First-principles data

YGaO3 [C2/c], electron transport
functional: r²SCAN+SOC
thermopower S with 1e+18 carriers/cm³ at 900 K: -529 μV K⁻¹
thermopower S with 1e+19 carriers/cm³ at 900 K: -332 μV K⁻¹
thermopower S with 1e+20 carriers/cm³ at 900 K: -152 μV K⁻¹

GaAs, electron transport
functional: HSE06+SOC
thermopower S with 1e+18 carriers/cm³ at 900 K: -370 μV K⁻¹
thermopower S with 1e+19 carriers/cm³ at 900 K: -231 μV K⁻¹
thermopower S with 1e+20 carriers/cm³ at 900 K: -179 μV K⁻¹